Computed values

scheelite-type BaWO4, at 6 GPa
functional: HSE03+SOC
calculated E_gap: 5.99 eV

L12 NbRu3 (Pm-3m), +2% uniaxial strain along [001], other dimensions held
functional: LDA
remark: without LO-TO splitting
highest optical phonon frequency at Γ: 202 1/cm

ZrTaGe2Si2 (#12)
functional: r²SCAN
V/N: 16.6 Å3/atom

A7 Sb, +1% (11-20) biaxial strain
functional: PBEsol+SOC
ΔE vs. the undeformed cell: 1.489 meV/atom
average of the two in-plane principal stresses (tension taken as positive): 0.811 GPa